Computed values

- V_O defect in the interface region of a-Al2O3 on a-InGaZnO4, 1.5 Å into the a-InGaZnO4 from interface 1: HISS (remark: one site in one model; a metastable level in HSE06; the glass itself may hold the carrier; the carrier is trapped on other atoms nearby; the same calculation in HSE06 missed its lab check) thermodynamic transition level ε(+1/0) relative to the valence band maximum of amorphous InGaZnO4 3.18 eV